First-principles data

calcium digermanide (P-3m1) / r2SCAN+rVV10 / density 4.52 g/cm³ / energy above competing phases 20 meV/atom / cohesive energy 4.00 eV/atom / states at Fermi level 0.11 per eV per atom
cobaltous chromate (Cmcm) / r2SCAN+U / density 4.07 g/cm³ / energy above competing phases -36 meV/atom [experiment: CoCrO4 (phase not stated): density 4 g/cm³ (298 K)]
BaPdS₂ (Cmcm) / r²SCAN / density 4.95 g/cm³ / energy above competing phases 6 meV/atom / cohesive energy 4.44 eV/atom
ZrCoBi (F-43m) / r2SCAN+rVV10 / density 10.20 g/cm³ / energy above competing phases -93 meV/atom / cohesive energy 4.94 eV/atom
CuGeAs₂ (I-42d) / r²SCAN / density 5.59 g/cm³ / energy above competing phases 33 meV/atom / cohesive energy 3.40 eV/atom / states at Fermi level 0.52 per eV per atom
SrHgGe (P6₃mc) / r²SCAN / density 7.38 g/cm³ / energy above competing phases -26 meV/atom / cohesive energy 2.64 eV/atom / states at Fermi level 0.08 per eV per atom
CeTiGe (I4/mmm) / r²SCAN / density 6.30 g/cm³ / energy above competing phases -29 meV/atom / cohesive energy 4.90 eV/atom / states at Fermi level 0.45 per eV per atom
Y₅Pd₂Te₂ (Cmce) / r²SCAN / density 6.35 g/cm³ / energy above competing phases 20 meV/atom / cohesive energy 4.80 eV/atom / states at Fermi level 0.82 per eV per atom
Zr₁₅MoO₃₂ (P1) / r²SCAN / density 6.08 g/cm³ / energy above competing phases 29 meV/atom / cohesive energy 7.40 eV/atom
Zr₄MoC₅ (R-3m) / r²SCAN / density 6.96 g/cm³ / energy above competing phases 53 meV/atom / cohesive energy 7.43 eV/atom / states at Fermi level 0.24 per eV per atom
zinc pertechnetate (P-3m1) / rev-vdW-DF2 / density 3.67 g/cm³ / energy above competing phases -79 meV/atom
Ac₃Au₁₁ (Immm) / r2SCAN+rVV10 / density 14.98 g/cm³ / energy above competing phases 9 meV/atom / cohesive energy 4.48 eV/atom / states at Fermi level 0.39 per eV per atom
Cd₃TeS₂ (Cmc2₁) / r2SCAN+rVV10 / density 5.25 g/cm³ / energy above competing phases 14 meV/atom / cohesive energy 2.79 eV/atom
YZr₂N₃ (C2/m) / r²SCAN / density 6.79 g/cm³ / energy above competing phases 17 meV/atom / cohesive energy 6.93 eV/atom / states at Fermi level 0.26 per eV per atom
Sr₃Sb₂O (Cmcm) / r2SCAN+rVV10 / density 4.94 g/cm³ / energy above competing phases 75 meV/atom / cohesive energy 4.10 eV/atom / states at Fermi level 0.15 per eV per atom
NiCd (Fd-3m) / r²SCAN / density 9.33 g/cm³ / energy above competing phases 15 meV/atom / cohesive energy 2.87 eV/atom / states at Fermi level 0.60 per eV per atom
Tm₆NpO₁₂ (R-3) / r²SCAN / density 9.49 g/cm³ / energy above competing phases -53 meV/atom
Mo₃RuB₃ (Cmcm) / r²SCAN / density 9.17 g/cm³ / energy above competing phases 46 meV/atom / cohesive energy 6.37 eV/atom / states at Fermi level 0.54 per eV per atom
Ba₈ZnNi₇F₃₂ (P1) / r2SCAN+U / density 5.17 g/cm³ / energy above competing phases 2 meV/atom
PbZrO₄ (P2/c) / r²SCAN / density 7.64 g/cm³ / energy above competing phases 35 meV/atom / cohesive energy 5.63 eV/atom
Cs₂BaP₂O₆ (R-3m) / r²SCAN / density 4.41 g/cm³ / energy above competing phases 10 meV/atom / cohesive energy 5.07 eV/atom
CaNi₃Ga₂ (P6/mmm) / r²SCAN / density 6.64 g/cm³ / energy above competing phases 11 meV/atom / cohesive energy 4.06 eV/atom / states at Fermi level 0.35 per eV per atom
LuCoSn (Pnma) / r2SCAN+rVV10 / density 10.00 g/cm³ / energy above competing phases 6 meV/atom / cohesive energy 4.82 eV/atom / states at Fermi level 0.61 per eV per atom
CaV3O8 (P21/m) / r2SCAN+U / density 3.53 g/cm³ / energy above competing phases 21 meV/atom